BaGeB2O6 (space group P1) / r2SCAN / net magnetic moment μ 0.0 μ_B/atom
RbAu(IO3)4 (space group C2) / PBE / net magnetic moment μ 0.0 μ_B/atom
RbLi2AsS4 (space group I-42m) / r2SCAN / net magnetic moment μ 0.0 μ_B/atom
Sc3US4 (space group #166) / r2SCAN+rVV10 (remark: the magnetic order is undecided) / net magnetic moment μ 0.3 μ_B/atom